Simulation summary

Compound & Space group & System & Method & Formation energy [eV] \\
\hline
Sn$_{4}$SiGe$_{5}$ & Cm, #8 & neutral antisite silicon on the tin sublattice (site 2 of 4), 30-atom cell, from the pure elements & optB88-vdW & 0.16 \\